Computed values

LuGa3 in Pm-3m was studied in WC, where its DOS within ~0.2 eV of E<sub>F</sub> equals 0.384 states/eV per atom and its ⟨v<sub>F</sub>⟩ equals 7.974 10⁵ m/s.
Within BLYP, InScYN<sub>3</sub> in P3m1 is found to have a computed band gap E<sub>g</sub> of 1.25 eV.
CuCo in P-6m2 was studied in PBE, where its net spin moment equals 0.79 μ_B/atom.
Within PBEsol, a (1 1 0) slab of full-Heusler GaZrCo<sub>2</sub> (8.5 Å slab) is found to have a DOS within ~0.2 eV of E<sub>F</sub> of 0.732 states/eV per atom and a max. atomic spin moment m<sub>s</sub> of 0.000 μB.